Simulation summary

MgSn3S4 (magnesium tin sulfide) (R-3m) by GGA-PBEsol => formation energy from the elements -0.67 eV atom⁻¹
V-Cr-Pt compound VCrPt6 (P4/mmm) by r²SCAN => formation energy from the elements -0.45 eV atom⁻¹
AlGa2SbSe3 (Cm) by LAK (remark: doubtful: it includes the strain energy of another functional's geometry) => formation energy from the elements -0.61 eV atom⁻¹
Ni4B (R-3m) by SevenNet-0 (machine-learned potential) => formation energy from the elements -0.07 eV atom⁻¹
Ti2NbSb (titanium niobium antimonide) (Ama2) by GGA-PBEsol => formation energy from the elements -0.40 eV atom⁻¹
Mo-Au compound MoAu8 (I4/mmm) by rMS-RPBEl (remark: doubtful: it includes the strain energy of another functional's geometry) => formation energy from the elements 0.17 eV atom⁻¹
GaAlPAs (Pmm2) by WC => formation energy from the elements -0.43 eV atom⁻¹
V6Ti2C4AsP3 (Cm) by r²SCAN => formation energy from the elements -0.87 eV atom⁻¹
Sc-Rh-Ga compound ScRh4Ga3 (Pmmm) by SCAN (remark: doubtful: it includes the strain energy of another functional's geometry) => formation energy from the elements -0.86 eV atom⁻¹
TaPd2In (P4/mmm) by HSE => formation energy from the elements -0.43 eV atom⁻¹
BaV4O6 (P4/mmm) by r²SCAN => formation energy from the elements -2.62 eV atom⁻¹
PbS (lead sulfide) (Amm2) by DFT-LDA (remark: doubtful: it includes the strain energy of another functional's geometry) => formation energy from the elements -0.41 eV atom⁻¹; vs observed: PbS (Fm-3m): formation enthalpy = -100.4 kJ/mol (298 K)